Boltzmann equation in r2SCAN+U predicts that CuO (space group C2/c) (temperature: 100) has a mean phonon Γ/ω at 100 K (r2SCAN+U BTE) of 0.09 % and a relative contribution of phonon coherences to the lattice thermal conductivity at 100 K (BTE, r2SCAN+U) of 0.03 %.